Task: estimate the r2SCAN ΔSCF on r2SCAN+rVV10 geometries result for a surface Pt atom (bonded to 9 Pt, and to Cl of the adsorbate; 0.1 Å above the adsorbate-free surface's top heavy atom; one of 2 alike) beside intact adsorbed HfCl4 on clean Pt(111) (at a coverage of 0.94/nm²) (remark: its lab check passed, but had no case like this).
Answer: core-level Pt 4f7/2 binding energy (from the Fermi level, calibrated to one measured line) 71.09 eV, core-level Pt 4f7/2 binding-energy shift (relative to the substrate's own line) 0.03 eV, initial-state part of the Pt 4f7/2 shift (relative to the substrate's own line) -0.03 eV and final-state (screening) part of the Pt 4f7/2 shift (relative to the substrate's own line) 0.06 eV